Task: estimate the DFT (PBEsol) result for Fe3Al (space group Fm-3m, no. 225) (-3.6% strain applied along the [111] axis).
Answer: magnetic moment 1.4 μ_B/atom
When unstrained Fe3Al (Fm-3m) is measured, the saturation moment per atom is 1.3 μB.